Simulation summary

TiN (100), bare, reaction [C4H10O3Si]H* + MoCl5 → [C4H10O3Si]MoCl4* + HCl at a full inhibitor layer of butyltrihydroxysilane (bound by Si(nBu)(OH)3 → SiC4H11O3* + ½ H2; 5.6 per nm²), less one molecule per cell,, 1.78 nm² periodic slab, gas held at 10 Pa by transition-state theory on rev-vdW-DF2//r2SCAN+rVV10 (remark: not checked against measurements; the adsorbed precursor is ionized, so this holds only at about one per cell; with estimated vibrations) → log10 of the net rate per site in s⁻¹ at 250 °C, ignoring competing reactions -10.1, log10 of the net rate per site in s⁻¹ at 400 °C, ignoring competing reactions -8.3, log10 of the net rate per site in s⁻¹ at 550 °C, ignoring competing reactions -7.2
amorphous Ta2O5 with 4.7 OH per nm², reaction O-H* + HfCl4 → O-HfCl3* + HCl at a full inhibitor layer of acetylacetone (enol) (bound by Hacac + OH* → C5H7O2* + H2O; 3.1 per nm²), less one molecule per cell,, 1.27 nm² cell, gas at 10 Pa by transition-state theory on HSE06-D3(BJ)//r2SCAN+rVV10 (remark: not checked against measurements; from a constrained structure, not a true saddle; one patch of a glass that a learned potential made; the slab has a lower form; with estimated vibrations) → log10 of the net rate per site in s⁻¹ at 150 °C, ignoring competing reactions 2.8, log10 of the net rate per site in s⁻¹ at 250 °C, ignoring competing reactions 4.0, log10 of the net rate per site in s⁻¹ at 350 °C, ignoring competing reactions 4.1
amorphous SiO2 with 4.1 OH per nm², reaction O-H* + Hf(MeCp)2Me(OMe) → O-Hf(MeCp)2Me* + MeOH (Hf(MeCp)2Me(OMe) = methoxo(methyl)bis(methylcyclopentadienyl)hafnium) at a full inhibitor layer of (dimethylamino)trimethylsilane (bound by SiMe3(NMe2) + H* → SiC3H9* + C2H7N; 2.8 per nm²), less one molecule per cell,, 1.45 nm² cell, gas at 10 Pa by transition-state theory on optB88-vdW//r2SCAN+rVV10 (remark: not checked against measurements; an unconfirmed saddle; one patch of a glass that a learned potential made; the separated products may be too high; the slab has a lower form; with estimated vibrations) → log10 of the net rate per site in s⁻¹ at 150 °C, ignoring competing reactions -1.0, log10 of the net rate per site in s⁻¹ at 250 °C, ignoring competing reactions -0.8, log10 of the net rate per site in s⁻¹ at 350 °C, ignoring competing reactions -0.9
clean (110) surface of molybdenum, reaction Hf(OtBu)4 → Hf(OtBu)3* + OtBu* (Hf(OtBu)4 = tetrakis(tert-butoxo)hafnium), 1.54 nm² periodic slab, gas held at 10 Pa by transition-state theory on optB88-vdW//r2SCAN+rVV10 (remark: r2SCAN+rVV10 missed its lab check on sticking probabilities) → log10 of the net rate per site in s⁻¹ at 150 °C, ignoring competing reactions 4.1, log10 of the net rate per site in s⁻¹ at 250 °C, ignoring competing reactions 4.0, log10 of the net rate per site in s⁻¹ at 350 °C, ignoring competing reactions 4.0, log10 of the net rate per site in s⁻¹ at 450 °C, ignoring competing reactions 3.9
Cu2O(100) with 5.6 bridging OH per nm² (a model of copper's native oxide), reaction Mo(C6H6)2 → Mo(C6H6)* + C6H6, 1.43 nm² cell, gas at 10 Pa by transition-state theory on r2SCAN+rVV10 (remark: this method missed its lab check on sticking probabilities; a higher saddle may lie on the way; a lower path may exist; a structure isn't fully relaxed; an unconfirmed saddle; its electronic state is in doubt; with estimated vibrations) → log10 of the net rate per site in s⁻¹ at 150 °C, ignoring competing reactions -8.3, log10 of the net rate per site in s⁻¹ at 250 °C, ignoring competing reactions -6.6, log10 of the net rate per site in s⁻¹ at 350 °C, ignoring competing reactions -5.4, log10 of the net rate per site in s⁻¹ at 450 °C, ignoring competing reactions -4.4
a-Si₂N₂O (NH₂: 1.7 nm⁻², OH: 3.4 nm⁻², NH: 3.4 nm⁻²), reaction N-H* + Hf(NEtMe)4 → N-Hf(NEtMe)3* + HNEtMe (Hf(NEtMe)4 = tetrakis(ethylmethylamido)hafnium), 1.18 nm² periodic slab, gas held at 10 Pa by transition-state theory on rev-vdW-DF2//r2SCAN+rVV10 (remark: this method missed its lab check on sticking probabilities; crowded by its periodic images; its edge-sharing tetrahedra may be unusually reactive; one patch of a glass that a learned potential made; the slab has a lower form; with estimated vibrations) → log10 of the net rate per site in s⁻¹ at 150 °C, ignoring competing reactions -1.9, log10 of the net rate per site in s⁻¹ at 250 °C, ignoring competing reactions -3.4, log10 of the net rate per site in s⁻¹ at 350 °C, ignoring competing reactions -4.5, log10 of the net rate per site in s⁻¹ at 450 °C, ignoring competing reactions -5.2
amorphous Al₂O₃ film surface with an areal OH density of 7.2/nm², reaction O-H* + MoCp2H2 → O-MoH2(C5H5)* + CpH (MoCp2H2 = bis(cyclopentadienyl)dihydridomolybdenum) at a full inhibitor layer of aniline (bound by aniline + OH* → C6H6N* + H2O; 4.5 per nm²), 1.11 nm² periodic slab, gas held at 10 Pa by transition-state theory on optB88-vdW//r2SCAN+rVV10 (remark: not checked against measurements; from a constrained structure, not a true saddle; one patch of a glass that a learned potential made; the final products' energy is unknown; the slab has a lower form; with estimated vibrations) → log10 of the net rate per site in s⁻¹ at 150 °C, ignoring competing reactions -86.8, log10 of the net rate per site in s⁻¹ at 250 °C, ignoring competing reactions -70.4, log10 of the net rate per site in s⁻¹ at 350 °C, ignoring competing reactions -59.2
amorphous HfO₂ film surface with an areal OH density of 6.7/nm², reaction Hf(MeCp)2Me2 → Hf(MeCp)2Me* + Me* (Hf(MeCp)2Me2 = dimethylbis(methylcyclopentadienyl)hafnium), 1.19 nm² periodic slab, gas held at 10 Pa by transition-state theory on r2SCAN+rVV10 (remark: this method missed its lab check on sticking probabilities; a lower path may exist; crowded by its periodic images; one patch of a glass that a learned potential made; other bonds change too; the product can fall back, so it assumes a further step that takes 1 s; with estimated vibrations) → log10 of the net rate per site in s⁻¹ at 150 °C, ignoring competing reactions -5.7, log10 of the net rate per site in s⁻¹ at 250 °C, ignoring competing reactions -5.3, log10 of the net rate per site in s⁻¹ at 350 °C, ignoring competing reactions -7.0, log10 of the net rate per site in s⁻¹ at 450 °C, ignoring competing reactions -8.2
clean (0001) surface of ruthenium, reaction [C5H9O2]* + Hf(NMe2)4 → NMe2* + [C5H9O2]Hf(NMe2)3* (Hf(NMe2)4 = tetrakis(dimethylamido)hafnium) at a full inhibitor layer of pivalic acid (bound by tBuCOOH → C5H9O2* + ½ H2; 3.8 per nm²), less one molecule per cell,, 1.57 nm² periodic slab, gas held at 10 Pa by transition-state theory on rev-vdW-DF2//r2SCAN+rVV10 (remark: not checked against measurements; a chelated product may be lower; a product has no bond to the surface, and might desorb; the product can fall back, so it assumes a further step that takes 1 s; with estimated vibrations) → log10 of the net rate per site in s⁻¹ at 150 °C, ignoring competing reactions -21.5, log10 of the net rate per site in s⁻¹ at 250 °C, ignoring competing reactions -18.7, log10 of the net rate per site in s⁻¹ at 350 °C, ignoring competing reactions -16.8
a-Si₃N₄ with an areal density of 4.3 per nm² for NH₂ and 4.3 per nm² for NH, reaction Mo(CO)6 → MoC6O6(NH2)* (in which the surface's Si-N bond parts, with what it took from the surface in brackets) at a full inhibitor layer of butyltrihydroxysilane (bound by Si(nBu)(OH)3 + NH2* → SiC4H11O3* + NH3; 3.4 per nm²), less one molecule per cell,, 1.16 nm² periodic slab, gas held at 10 Pa by transition-state theory on HSE06-D3(BJ)//r2SCAN+rVV10 (remark: not checked against measurements; its edge-sharing tetrahedra may be unusually reactive; one patch of a glass that a learned potential made; the product can fall back, so it assumes a further step that takes 1 s; the reference layer relaxed to a lower form; the slab has a lower form; with estimated vibrations) → log10 of the net rate per site in s⁻¹ at 150 °C, ignoring competing reactions -17.5, log10 of the net rate per site in s⁻¹ at 250 °C, ignoring competing reactions -16.5, log10 of the net rate per site in s⁻¹ at 350 °C, ignoring competing reactions -15.9
clean (111) surface of copper, reaction RuO4 → RuO3* + O* at a full inhibitor layer of ethanethiol (bound by EtSH → C2H5S* + ½ H2; 6.1 per nm²), less one molecule per cell,, 1.48 nm² periodic slab, gas held at 10 Pa by transition-state theory on r2SCAN+rVV10 (remark: not checked against measurements; from a constrained structure, not a true saddle; the product can fall back, so it assumes a further step that takes 1 s; with estimated vibrations) → log10 of the net rate per site in s⁻¹ at 150 °C, ignoring competing reactions -6.0, log10 of the net rate per site in s⁻¹ at 250 °C, ignoring competing reactions -4.7, log10 of the net rate per site in s⁻¹ at 350 °C, ignoring competing reactions -3.8
Si0.5Ge0.5(100), with OH on each dimer's Si and H on its Ge, on alternate sides of the row, reaction aniline → NHPh* + H* (by N-H scission, opening one of the surface's Si-Ge bonds), 1.22 nm² cell, gas at 10 Pa by transition-state theory on ωB97M-V//r2SCAN+rVV10 (remark: r2SCAN+rVV10 missed its lab check on sticking probabilities; a higher saddle may lie on the way; one random arrangement of the alloy; the product can fall back, so it assumes a further step that takes 1 s) → log10 of the net rate per site in s⁻¹ at 150 °C, ignoring competing reactions -3.7, log10 of the net rate per site in s⁻¹ at 250 °C, ignoring competing reactions -3.8, log10 of the net rate per site in s⁻¹ at 350 °C, ignoring competing reactions -5.2, log10 of the net rate per site in s⁻¹ at 450 °C, ignoring competing reactions -6.4
clean (110) surface of tungsten, reaction Mo(PhEt)2 → C16H19Mo* + H* (by C-H scission; Mo(PhEt)2 = bis(ethylbenzene)molybdenum) at a full inhibitor layer of 3-hexyne (bound by hexyne → C6H9* + ½ H2; 3.4 per nm²), less one molecule per cell,, 1.48 nm² periodic slab, gas held at 10 Pa by transition-state theory on r2SCAN+rVV10 (remark: not checked against measurements; a structure isn't fully relaxed; assumes that the H is carried off; with estimated vibrations) → log10 of the net rate per site in s⁻¹ at 150 °C, ignoring competing reactions 3.2, log10 of the net rate per site in s⁻¹ at 250 °C, ignoring competing reactions 2.1, log10 of the net rate per site in s⁻¹ at 350 °C, ignoring competing reactions 1.3
H-terminated Co(0001) with one H atom in every fcc hollow, reaction H2 → H* + H*, 0.84 nm² periodic slab, gas held at 10 Pa by transition-state theory on r2SCAN+rVV10 (remark: this method missed its lab check on barriers; assumes that the H is carried off) → log10 of the net rate per site in s⁻¹ at 150 °C, ignoring competing reactions -11.6, log10 of the net rate per site in s⁻¹ at 250 °C, ignoring competing reactions -8.9, log10 of the net rate per site in s⁻¹ at 350 °C, ignoring competing reactions -7.1, log10 of the net rate per site in s⁻¹ at 450 °C, ignoring competing reactions -5.7
clean (111) surface of iridium, reaction H2 → H* + H*, 1.02 nm² periodic slab, gas held at 10 Pa by transition-state theory on r2SCAN+rVV10 (remark: this method missed its lab check on barriers; assumes that the H is carried off; no saddle was found) → log10 of the net rate per site in s⁻¹ at 150 °C, ignoring competing reactions 5.3, log10 of the net rate per site in s⁻¹ at 250 °C, ignoring competing reactions 5.2, log10 of the net rate per site in s⁻¹ at 350 °C, ignoring competing reactions 5.2, log10 of the net rate per site in s⁻¹ at 450 °C, ignoring competing reactions 5.1